Computed values

Task: estimate the r²SCAN result for an As-on-Ga antisite adjacent to B substituting for Ga in gallium arsenide (charge 0, Cs symmetry).
Answer: mean distance from B to 4 As neighbours (for the defect's B, 64-site cell, one k-point) 2.147 Å and net spin moment 0 μB